Simulation summary

- RhAu<sub>2</sub>Zn<sub>6</sub> (C2/m, no. 12): r2SCAN resistivity times mean free path along worst axis 16.0 ×10⁻¹⁶ Ω m²
- Ce<sub>6</sub>Pd<sub>12</sub>In<sub>5</sub> (P6<sub>3</sub>/mcm, no. 193): r2SCAN electrons per atom (filled shells, In 5s) 1.2, band centre from the Fermi level (filled shells, In 5s) -5.85 eV, electrons per atom (filled shells, In 5p) 2.1, band centre from the Fermi level (filled shells, In 5p) -2.49 eV
- Zr<sub>4</sub>InSi (P4/mcc, no. 124): r2SCAN absorption of a small sphere in water (400 to 700 nm) 18 μm²/μm³, absorption of a small sphere in water (700 to 1350 nm) 5.4 μm²/μm³
- Ca<sub>2</sub>Ir<sub>2</sub>Zn<sub>3</sub>In (Cm, no. 8): r2SCAN volume 19.9 Å³/atom
- Sr<sub>2</sub>Ga<sub>2</sub>F<sub>10</sub>·H<sub>2</sub>O (Cmce, no. 64): r2SCAN formation energy -3.09 eV/atom
- RbKZn<sub>2</sub>As<sub>2</sub> (P-3m1, no. 164): r2SCAN+rVV10 mean electron effective mass 0.10 m_e
- ZrInSb (P4/nmm, no. 129): r2SCAN+rVV10 absorption of a small sphere in water (400 to 700 nm) 11 μm²/μm³, absorption of a small sphere in water (700 to 1350 nm) 3.4 μm²/μm³
- Sr<sub>3</sub>Zn<sub>2</sub>Ge<sub>2</sub> (C2/m, no. 12): r2SCAN colour CIELAB (L*) 73, colour CIELAB (a*) -1, colour CIELAB (b*) 4, colour CIELAB (C*) 4
- LaMnAs<sub>2</sub> (P4/nmm, no. 129): r2SCAN band centre from the Fermi level (filled shells, As 4s) -11.09 eV, electrons per atom (filled shells, As 4p) 3.7, band centre from the Fermi level (filled shells, As 4p) -3.19 eV
- LaCu3In2 (Cmmm): r2SCAN permittivity at 633 nm (ε1) -8.6, permittivity at 633 nm (ε2) 19
- TlTaOBr4 (C2): r2SCAN+rVV10 shifted to the HSE06 gap refractive index at long wavelengths 2.31, electronic permittivity 5.32, refractive index at 589 nm 2.50, birefringence at long wavelengths 0.201, birefringence at 589 nm 0.336, onset of direct absorption at 1 per μm 2.60 eV
- HfNbB2 (Amm2): r2SCAN states at Fermi level with spin-orbit coupling 0.33 per eV per atom, cohesive energy with spin-orbit coupling 7.02 eV/atom